With PBEsol on r2SCAN geometries, we obtain for Ag migration by the vacancy mechanism in ZrC (Fm-3m) (on Zr's site, paired with a vacancy of Zr, rich limits set by the pure elements or spontaneous vacancies, ignoring other compounds) (remark: the same calculation in r2SCAN missed its lab check; a lower resting form isn't counted; an upper bound; a lower path may be missing; diffusion in real samples may be far faster) a diffusion activation energy at the equilibrium vacancy concentration under Zr-rich conditions of 8.55 eV and a diffusion activation energy at the equilibrium vacancy concentration under C-rich conditions of 7.59 eV.
With r²SCAN, we obtain for vacancy-mediated germanium diffusion in divanadium nitride (No. 162) (substitutional on the V site, paired with a V vacancy, chemical potentials limited by the elemental phases or spontaneous vacancy formation, competing compounds neglected) (remark: this method missed its lab check; diffusion in real samples may be far faster) a diffusion activation energy at the equilibrium vacancy concentration under V-rich conditions of 4.91 eV and a diffusion activation energy at the equilibrium vacancy concentration under N-rich conditions of 3.27 eV.
Calculations on vacancy-mediated platinum diffusion in molybdenum phosphide (No. 187) (Mo sublattice, paired with V_Mo, rich limits at the elemental references or the onset of spontaneous vacancy formation, other compounds not considered) with r²SCAN (remark: this method missed its lab check; a structure wasn't relaxed in its final electronic state; a saddle isn't fully relaxed; an upper bound; diffusion in real samples may be far faster) yield a diffusion activation energy at the equilibrium vacancy concentration under Mo-rich conditions of 5.75 eV and a diffusion activation energy at the equilibrium vacancy concentration under P-rich conditions of 4.33 eV.
Calculations on vacancy-mediated rhodium diffusion in TaTiN2 (No. 141) (ordered alloy, substitutional on the N site, paired with a N vacancy) with PBEsol on r2SCAN geometries (remark: the same calculation in r2SCAN missed its lab check; diffusion in real samples may be far faster) yield an equilibrium-vacancy diffusion activation energy with the chemical potential set by N2 of 4.68 eV.
With PBEsol on r2SCAN geometries, we obtain for vacancy-mediated gallium diffusion in zirconium nitride (No. 225) (N sublattice, paired with V_N, rich limits at the elemental references or the onset of spontaneous vacancy formation, other compounds not considered) (remark: the same calculation in r2SCAN missed its lab check; diffusion in real samples may be far faster) a diffusion activation energy at the equilibrium vacancy concentration under Zr-rich conditions of 3.03 eV and a diffusion activation energy at the equilibrium vacancy concentration under N-rich conditions of 6.00 eV.
With r²SCAN, we obtain for vacancy-mediated scandium diffusion in zirconium diboride (No. 191) (Zr sublattice, paired with V_Zr, rich limits at the elemental references or the onset of spontaneous vacancy formation, other compounds not considered) (remark: this method missed its lab check; may not be converged with the cell's size; diffusion in real samples may be far faster) a diffusion activation energy at the equilibrium vacancy concentration under Zr-rich conditions of 11.30 eV and a diffusion activation energy at the equilibrium vacancy concentration under B-rich conditions of 8.10 eV.
Calculations on Ca migration by the vacancy mechanism in Ti3SiC2 (P63/mmc) (on Si's site, paired with a vacancy of Si) with r²SCAN (remark: this method missed its lab check; diffusion in real samples may be far faster) yield a Q with thermal equilibrium vacancies (relative to bulk Si) of 3.02 eV.
With RPBE on r2SCAN geometries, we obtain for Sn migration by the vacancy mechanism in NbN (P-6m2) (on Nb's site, paired with a vacancy of Nb, rich limits set by the pure elements or spontaneous vacancies, ignoring other compounds) (remark: the same calculation in r2SCAN missed its lab check; diffusion in real samples may be far faster) a diffusion activation energy at the equilibrium vacancy concentration under Nb-rich conditions of 5.77 eV and a diffusion activation energy at the equilibrium vacancy concentration under N-rich conditions of 3.86 eV.
Calculations on vacancy-mediated rhodium diffusion in molybdenum mononitride (No. 62) (substituting for Mo, with an Mo vacancy partner, cell setting b < c < a, rich conditions bounded by the elemental phases or by spontaneous vacancy formation, other compounds neglected) with optB86b-vdW on r2SCAN geometries (remark: the same calculation in r2SCAN missed its lab check; the perfect host can distort, which makes this less sure; diffusion in real samples may be far faster) yield a diffusion activation energy at the equilibrium vacancy concentration under Mo-rich conditions of 3.64 eV and a diffusion activation energy at the equilibrium vacancy concentration under N-rich conditions of 2.57 eV.
With PBEsol on r2SCAN geometries, we obtain for vacancy-mediated vanadium diffusion in tungsten (No. 223) (occupying the W lattice site, associated with a missing W atom) (remark: the same calculation in r2SCAN missed its lab check on differences between solutes) a diffusion activation energy at the equilibrium vacancy concentration of 6.47 eV and a diffusion activation energy at constant vacancy concentration of 2.71 eV.
Calculations on vacancy-mediated aluminum diffusion in trinickel silicide (No. 221) (Ni sublattice, paired with V_Ni, rich limits at the elemental references or the onset of spontaneous vacancy formation, other compounds not considered) with PBEsol on r2SCAN geometries (remark: the same calculation in r2SCAN missed its lab check; an upper bound; diffusion in real samples may be far faster) yield a diffusion activation energy at the equilibrium vacancy concentration under Ni-rich conditions of 2.68 eV and a diffusion activation energy at the equilibrium vacancy concentration under Si-rich conditions of 1.97 eV.
With optB86b-vdW on r2SCAN geometries, we obtain for In migration by the vacancy mechanism in Ti2CN (I41/amd) (an ordered alloy, on Ti's site, paired with a vacancy of Ti) (remark: the same calculation in r2SCAN missed its lab check; diffusion in real samples may be far faster) a Q with thermal equilibrium vacancies (relative to bulk Ti) of 9.91 eV.
With RPBE on r2SCAN geometries, we obtain for vacancy-mediated potassium diffusion in zirconium disilicide (No. 63) (substitutional on the Si site, bound to V_Si, lattice parameters c < a < b, chemical-potential bounds set by elemental phases or spontaneous vacancies, no competing compounds) (remark: the same calculation in r2SCAN missed its lab check; diffusion in real samples may be far faster) a diffusion activation energy at the equilibrium vacancy concentration under Zr-rich conditions of 0.75 eV and a diffusion activation energy at the equilibrium vacancy concentration under Si-rich conditions of 1.58 eV.
Calculations on vacancy-mediated gold diffusion in AlSc (No. 221) (Al sublattice, paired with V_Al, rich limits at the elemental references or the onset of spontaneous vacancy formation, other compounds not considered) with RPBE on r2SCAN geometries (remark: the same calculation in r2SCAN missed its lab check; the whole cell distorts, so it may depend on the cell's size; an upper bound; diffusion in real samples may be far faster) yield a diffusion activation energy at the equilibrium vacancy concentration under Sc-rich conditions of 2.65 eV and a diffusion activation energy at the equilibrium vacancy concentration under Al-rich conditions of 3.51 eV.
Calculations on vacancy-mediated germanium diffusion in iridium oxide (No. 136) (Ir sublattice, paired with V_Ir, rich limits at the elemental references or the onset of spontaneous vacancy formation, other compounds not considered) with optB86b-vdW on r2SCAN geometries (remark: the same calculation in r2SCAN missed its lab check; diffusion in real samples may be far faster) yield a diffusion activation energy at the equilibrium vacancy concentration under Ir-rich conditions of 7.63 eV and a diffusion activation energy at the equilibrium vacancy concentration under O-rich conditions of 4.79 eV.
Calculations on vacancy-mediated zinc diffusion in rhenium (No. 194) (occupying the Re lattice site, associated with a missing Re atom) with optB86b-vdW on r2SCAN geometries (remark: the same calculation in r2SCAN missed its lab check on differences between solutes) yield a diffusion activation energy at the equilibrium vacancy concentration of 4.91 eV and a diffusion activation energy at constant vacancy concentration of 1.58 eV.
With PBEsol on r2SCAN geometries, we obtain for La migration by the vacancy mechanism in WC (P-6m2) (on W's site, paired with a vacancy of W, rich limits set by the pure elements or spontaneous vacancies, ignoring other compounds) (remark: the same calculation in r2SCAN missed its lab check; may not be converged with the cell's size; diffusion in real samples may be far faster) a diffusion activation energy at the equilibrium vacancy concentration under W-rich conditions of 9.49 eV and a diffusion activation energy at the equilibrium vacancy concentration under C-rich conditions of 9.00 eV.
With PBEsol on r2SCAN geometries, we obtain for vacancy-mediated copper diffusion in niobium disilicide (No. 180) (Nb sublattice, paired with V_Nb, rich limits at the elemental references or the onset of spontaneous vacancy formation, other compounds not considered) (remark: the same calculation in r2SCAN missed its lab check; an upper bound; diffusion in real samples may be far faster) a diffusion activation energy at the equilibrium vacancy concentration under Nb-rich conditions of 8.25 eV and a diffusion activation energy at the equilibrium vacancy concentration under Si-rich conditions of 6.28 eV.
With PBEsol on r2SCAN geometries, we obtain for vacancy-mediated cobalt diffusion in AlOs (No. 221) (Al sublattice, paired with V_Al, rich limits at the elemental references or the onset of spontaneous vacancy formation, other compounds not considered) (remark: the same calculation in r2SCAN missed its lab check; an upper bound; diffusion in real samples may be far faster) a diffusion activation energy at the equilibrium vacancy concentration under Os-rich conditions of 6.04 eV and a diffusion activation energy at the equilibrium vacancy concentration under Al-rich conditions of 6.75 eV.
Calculations on Ga migration by the vacancy mechanism in Mo3Si (Pm-3n) (on Mo's site, paired with a vacancy of Mo, rich limits set by the pure elements or spontaneous vacancies, ignoring other compounds) with optB86b-vdW on r2SCAN geometries (remark: the same calculation in r2SCAN missed its lab check; an upper bound; diffusion in real samples may be far faster) yield a diffusion activation energy at the equilibrium vacancy concentration under Mo-rich conditions of 3.79 eV and a diffusion activation energy at the equilibrium vacancy concentration under Si-rich conditions of 3.38 eV.
With optB86b-vdW on r2SCAN geometries, we obtain for vacancy-mediated iron diffusion in titanium (No. 194) (occupying the Ti lattice site, associated with a missing Ti atom) (remark: the same calculation in r2SCAN missed its lab check on differences between solutes; a lower path may be missing) a diffusion activation energy at the equilibrium vacancy concentration of 2.71 eV and a diffusion activation energy at constant vacancy concentration of 0.53 eV.
With PBEsol on r2SCAN geometries, we obtain for vacancy-mediated iridium diffusion in Al3Ru2 (No. 139) (Ru sublattice, paired with V_Ru, rich limits at the elemental references or the onset of spontaneous vacancy formation, other compounds not considered) (remark: the same calculation in r2SCAN missed its lab check; diffusion in real samples may be far faster) a diffusion activation energy at the equilibrium vacancy concentration under Ru-rich conditions of 5.85 eV and a diffusion activation energy at the equilibrium vacancy concentration under Al-rich conditions of 4.17 eV.
Calculations on vacancy-mediated cobalt diffusion in molybdenum disilicide (No. 139) (Mo sublattice, paired with V_Mo, rich limits at the elemental references or the onset of spontaneous vacancy formation, other compounds not considered) with PBEsol on r2SCAN geometries (remark: the same calculation in r2SCAN missed its lab check; may not be converged with the cell's size; an upper bound; a lower path may be missing; diffusion in real samples may be far faster) yield a diffusion activation energy at the equilibrium vacancy concentration under Mo-rich conditions of 9.65 eV and a diffusion activation energy at the equilibrium vacancy concentration under Si-rich conditions of 7.84 eV.
Calculations on vacancy-mediated osmium diffusion in platinum dialuminide (No. 225) (Al sublattice, paired with V_Al, rich limits at the elemental references or the onset of spontaneous vacancy formation, other compounds not considered) with r²SCAN (remark: this method missed its lab check; diffusion in real samples may be far faster) yield a diffusion activation energy at the equilibrium vacancy concentration under Pt-rich conditions of 2.75 eV and a diffusion activation energy at the equilibrium vacancy concentration under Al-rich conditions of 4.20 eV.
Calculations on vacancy-mediated vanadium diffusion in Al3Ni2 (No. 164) (Ni sublattice, paired with V_Ni, rich limits at the elemental references or the onset of spontaneous vacancy formation, other compounds not considered) with r²SCAN (remark: this method missed its lab check; an upper bound; diffusion in real samples may be far faster) yield a diffusion activation energy at the equilibrium vacancy concentration under Ni-rich conditions of 3.94 eV and a diffusion activation energy at the equilibrium vacancy concentration under Al-rich conditions of 2.34 eV.
With RPBE on r2SCAN geometries, we obtain for vacancy-mediated beryllium diffusion in AlTi2C (No. 194) (occupying the Al lattice site, associated with a missing Al atom) (remark: the same calculation in r2SCAN missed its lab check; diffusion in real samples may be far faster) a Q with thermal equilibrium vacancies (relative to bulk Al) of 3.54 eV.
With optB86b-vdW on r2SCAN geometries, we obtain for Nb migration by the vacancy mechanism in RuTi (Pm-3m) (on Ru's site, paired with a vacancy of Ru, rich limits set by the pure elements or spontaneous vacancies, ignoring other compounds) (remark: the same calculation in r2SCAN missed its lab check; a structure wasn't relaxed in its final electronic state; an upper bound; diffusion in real samples may be far faster) a diffusion activation energy at the equilibrium vacancy concentration under Ru-rich conditions of 6.76 eV and a diffusion activation energy at the equilibrium vacancy concentration under Ti-rich conditions of 5.23 eV.
With r²SCAN, we obtain for vacancy-mediated gallium diffusion in dititanium nitride (No. 136) (Ti sublattice, paired with V_Ti, rich limits at the elemental references or the onset of spontaneous vacancy formation, other compounds not considered) (remark: this method missed its lab check; diffusion in real samples may be far faster) a diffusion activation energy at the equilibrium vacancy concentration under Ti-rich conditions of 5.76 eV and a diffusion activation energy at the equilibrium vacancy concentration under N-rich conditions of 3.56 eV.
With PBEsol on r2SCAN geometries, we obtain for vacancy-mediated rhodium diffusion in tungsten disilicide (No. 139) (Si sublattice, paired with V_Si, rich limits at the elemental references or the onset of spontaneous vacancy formation, other compounds not considered) (remark: the same calculation in r2SCAN missed its lab check; may not be converged with the cell's size; an upper bound; diffusion in real samples may be far faster) a diffusion activation energy at the equilibrium vacancy concentration under W-rich conditions of 2.17 eV and a diffusion activation energy at the equilibrium vacancy concentration under Si-rich conditions of 2.84 eV.